CdCaBa₂C₄O₁₂ (space group Pm) | RS-DDH | computed Eg (direct): 7.382 eV
In₂LiNaTe₄ (space group I4̄), [001], [100] shear strain component = +4.5% | HSE06 | computed Eg (direct): 2.084 eV
Zn₃S₂Te (space group P3m1), biaxial ε∥ = -1%, (0001) plane | PBEsol | computed Eg (direct): 0.160 eV
CsScSeTe (space group R3m), on the lattice of CsYSeTe | HSE06 | computed Eg (direct): 2.333 eV
SnGe₃SeTe₃ (space group Pm), biaxial ε∥ = -1%, (001) plane | HISS | computed Eg (direct): 0.952 eV
Cd₂MgAsClI₂ (space group Pm) | HSE06 | computed Eg (direct): 1.841 eV
BaP (space group P6̄m2) | HSE06 | computed Eg (direct): 1.246 eV
Ga₃InSbAs₃ (space group Amm2) | M06 | computed Eg (direct): 0.167 eV
CdPb₂S₂Se (space group P3̄m1), under 3 GPa pressure | HSE06 | computed Eg (direct): 1.234 eV
GeC2N4 (space group Pn-3m) | r²SCAN | computed Eg (direct): 5.035 eV
Na6In2As3P (space group Cm) | r²SCAN | computed Eg (direct): 0.998 eV
Li2CdSnBr6 (space group R3), +0.75% biaxial strain in the (10-10) plane | HSE06 | computed Eg (direct): 3.474 eV | E_strain: 0.359 meV atom⁻¹ | average in-plane normal stress (+ tensile, − compressive): 0.271 GPa